Calculated properties

crystal  theory  remark  reaction threshold energy from thermochemistry at 0 K [eV]
gas-phase dissociative electron attachment e⁻ + thiophene → C4H3S⁻ (SMILES [c]1ccsc1) + H  r2SCAN-D4//ωB97X-D3(BJ)  not checked against measurements  3.31